DFT results

breakdown of Mo(CH3)Cl3 already adsorbed on molybdenum (110) into MoCl3* and CH3* was studied in optB88-vdW//rev-vdW-DF2 (remark: the same calculation in rev-vdW-DF2 missed its lab check; a bond is so stretched that an adsorbate may be little more than its pieces; further bonds break past the saddle; the top lies below the separated reactants or products), where its activation energy (Ea) relative to the adsorbed reactant state equals 0.14 eV. Within rev-vdW-DF2, HCO* → CH* + O* on Ru(10-15) (remark: this method missed its lab check) is found to have an activation energy (Ea) relative to the adsorbed reactant state of 0.48 eV.